First-principles data

the reaction Ru(CH3CH)* → Ru* + CH3CH* on Ru(0001) was studied in rev-vdW-DF2, where its Ru-C bond length in the transition state (breaking bond) equals 2.48 Å, its ν_imag of the transition state (magnitude, slab frozen) equals 217 cm⁻¹, its transition-state net Bader charge of the adsorbate equals -0.36 e and its ZPE difference between transition state and initial state equals -0.05 eV.
An O atom (bonded to 2 In, 1 Ga and 1 Zn; 3.74 Å from the defect) at an O vacancy holding two H (charge +2; as one H on metal and a hydroxyl; the missing O was bonded to 3 In and 1 Zn; nearest metals Zn at 1.7 Å, In at 2.2 Å, In at 2.3 Å, In at 2.5 Å and Zn at 3.0 Å) in amorphous InGaZnO4 was studied in LAK on r2SCAN geometries (remark: such values missed their lab check; a learned potential made the glass), where its ¹⁷O quadrupole coupling constant (C_Q) equals 1.11 MHz.